Compound & Space group & Functional & Result \\
\hline
rhombohedral Na2KSbF6 & R3, no. 146 & r²SCAN & hole effective mass in the ab plane 9.9 m₀; c-axis hole effective mass 5.7 m₀ \\
C9H6OS & Pc & r2SCAN+rVV10 & m_h at 3° to the (100) plane normal 2.7 m₀; valence-band hole effective mass at an angle of 3° to c 8.0 m₀; m_h* along b 8.4 m₀ \\
tetragonal HgAg2GeS4 & I-42m, no. 121 & r²SCAN & hole effective mass in the ab plane 0.92 m₀; c-axis hole effective mass 0.99 m₀ \\
monoclinic NaAsTe2 & C2, no. 5 & r2SCAN+rVV10 & m_h at 8° to the (100) plane normal 0.23 m₀; m_h* along b 1.5 m₀; valence-band hole effective mass at an angle of 8° to c 2.0 m₀ \\